{"formula": "Ag2CuAl3", "sg": "Cmmm", "xc": "r²SCAN+rVV10", "DOS near EF (about ±0.2 eV) [states/eV per atom]": 0.350}
{"formula": "TaSiP", "sg": "P4/nmm", "xc": "HSE06", "DOS near EF (about ±0.2 eV) [states/eV per atom]": 0.174}
{"formula": "AlSc2Zr", "sg": "P4/mmm", "case": "on the lattice of MgSc2Zr", "xc": "WC", "DOS near EF (about ±0.2 eV) [states/eV per atom]": 1.060, "mean Fermi speed [10⁵ m/s]": 2.376}
{"formula": "A15 V3Sn", "case": "-0.5% biaxial strain in the (001) plane", "xc": "HSE06", "DOS near EF (about ±0.2 eV) [states/eV per atom]": 0.816, "strain energy per atom [meV per atom]": 1.002, "mean in-plane stress (negative in compression) [GPa]": -2.010}
{"formula": "Hf2MoIn", "sg": "P4/mmm", "xc": "rSCAN", "DOS near EF (about ±0.2 eV) [states/eV per atom]": 0.508, "mean Fermi speed [10⁵ m/s]": 4.468}
{"formula": "Er2SbSe", "sg": "R-3m", "xc": "r²SCAN", "DOS near EF (about ±0.2 eV) [states/eV per atom]": 2.604, "mean Fermi speed [10⁵ m/s]": 0.389, "spin polarization near EF [%]": -97.16, "maximum local spin moment [Bohr magnetons]": 2.529}
{"formula": "Zr2InMg", "sg": "P4/mmm", "xc": "SG4", "DOS near EF (about ±0.2 eV) [states/eV per atom]": 0.892, "mean Fermi speed [10⁵ m/s]": 3.209}
{"formula": "ZnLi3", "sg": "I4/mmm", "case": "on the lattice of ZnAl3", "xc": "WC", "DOS near EF (about ±0.2 eV) [states/eV per atom]": 0.385, "mean Fermi speed [10⁵ m/s]": 8.375}
{"formula": "V2WRh", "sg": "P4/mmm", "xc": "GGA-PBEsol", "DOS near EF (about ±0.2 eV) [states/eV per atom]": 1.038, "modulus of rigidity (Hill average) [GPa]": 92.51, "polycrystalline Young's modulus (Hill) [GPa]": 247.5, "elastic tensor component C11 [GPa]": 367.9, "elastic tensor component C12 [GPa]": 225.7, "elastic tensor component C13 [GPa]": 175.6}
{"formula": "Mn3Ni", "sg": "Pm-3m", "xc": "r²SCAN", "remark": "doubtful", "DOS near EF (about ±0.2 eV) [states/eV per atom]": 1.222, "mean Fermi speed [10⁵ m/s]": 2.920}
{"formula": "ScMo5", "sg": "C2/m", "case": "at 12 GPa", "xc": "AM05", "DOS near EF (about ±0.2 eV) [states/eV per atom]": 0.654}
{"formula": "CsLiZnF6", "sg": "P312", "xc": "r²SCAN", "DOS near EF (about ±0.2 eV) [states/eV per atom]": 1.114}